Task: estimate the r2SCAN ΔSCF result for the As-C pair (As_Si–C_Si) in quartz (silicon(IV) oxide) in P3_221 (charge +1, atom: C with 3 O at 1.28 to 1.29 Å, part of the defect) (remark: such values missed their lab check).
Answer: core-level C 1s binding-energy shift (relative to C on Si's site at charge 0) 0.92 eV, initial-state part of the C 1s shift (relative to C on Si's site at charge 0) 1.07 eV and final-state (screening) part of the C 1s shift (relative to C on Si's site at charge 0) -0.15 eV

Task: estimate the RPBE ΔSCF on r2SCAN+rVV10 geometries result for a C atom (bonded to O and 3 C) of intact adsorbed tBuOH on (2×2)-O/Ru(0001) (0.25 ML, hcp hollow) (coverage 0.99 per nm²) (remark: not checked against measurements; the hole is probably overscreened in this small cell).
Answer: core-level C 1s binding-energy shift (relative to C bonded to O and 3 C in gaseous tBuOH, after adding the adsorbate-free surface's work function) -0.49 eV